{"formula": "clean Mo(110) surface", "case": "surface Mo atom (bonded to 10 Mo, and to Se of the adsorbate; 0.1 Å above the adsorbate-free surface's top heavy atom; one of 2 alike) beside intact adsorbed H2Se, at a coverage of 0.89/nm²", "xc": "PBEsol ΔSCF on r²SCAN+rVV10 geometries", "remark": "its lab check passed, but had no case like this; at best metastable, as a reacted form is lower", "core-level Mo 3d5/2 binding energy (from the Fermi level, calibrated to one measured line) [eV]": 227.70, "core-level Mo 3d5/2 binding-energy shift (relative to the substrate's own line) [eV]": -0.20}